Computed values

[r2SCAN] YAuSb2 (space group P4/nmm): Y 4d orbital occupancy per atom = 2.2, occupied Y 4d band center relative to the Fermi level = -2.81 eV, Au 5d orbital occupancy per atom = 9.7, occupied Au 5d band center relative to the Fermi level = -4.84 eV, Sb 5s orbital occupancy per atom = 1.6, occupied Sb 5s band center relative to the Fermi level = -9.55 eV